Computed values

Compound & Space group & Case & Theory & Remark & Result \\
\hline
InNi$_{2}$La$_{2}$ & #127 & (001) surface, slab: large & r2SCAN & - & adsorption energy of S by r2SCAN -3.65 eV \\
Mn$_{2}$VB$_{4}$ & #71 & - & r2SCAN & - & volume 8 Å³/atom \\
Ag2HgSnTe3S & P1 & - & r2SCAN+rVV10 & - & volume 30 Å³/atom \\
CaB$_{2}$C$_{2}$ & #140 & (103) surface & r2SCAN & - & surface energy 1.5 J/m2 \\
LaPd12 & I4/mmm & - & r2SCAN & - & shear modulus 42 GPa; Young's modulus 115 GPa \\
Al$_{2}$GaNi$_{5}$ & #65 & - & r2SCAN & - & net magnetic moment 0.0 μB/atom \\
AgZnAl & Amm2 & - & r2SCAN & - & formation energy 0.0 eV/atom \\
Ti$_{7}$Fe$_{13}$O$_{30}$ & #1 & - & r2SCAN+U & - & net magnetic moment 0.1 μB/atom \\
Sn$_{2}$Sm$_{2}$O$_{7}$ & #14 & - & HSE06 & 4f levels left out & computed band gap 3.9 eV \\
Sn$_{2}$Hf$_{5}$ & #166 & (10$\bar{1}$7) surface & r2SCAN & - & surface energy 1.4 J/m2 \\
Mo$_{11}$RuHf$_{6}$O$_{48}$ & #8 & - & HSE06 & - & computed least direct gap 3.39 eV \\
Ag2CdSiTe3S & Cm & - & r2SCAN & - & formation energy -0.3 eV/atom \\
RuCd$_{8}$Hg$_{7}$Te$_{8}$S$_{8}$ & #1 & - & r2SCAN+rVV10 & - & shear modulus 13 GPa; Young's modulus 36 GPa \\
Ag6ScF12 & R-3 & - & r2SCAN+rVV10 & - & bulk modulus 73 GPa \\
Y$_{2}$Si$_{3}$O$_{3}$N$_{4}$ melilite & - & - & the study of doping limits (r2SCAN, against HSE06's band edges) & - & n-type doping limit below the conduction-band bottom 1.18 eV; p-type doping limit above the valence-band top 1.95 eV \\
BeZnGe2As4 & I-42m & - & r2SCAN+rVV10 & - & formation energy -0.2 eV/atom \\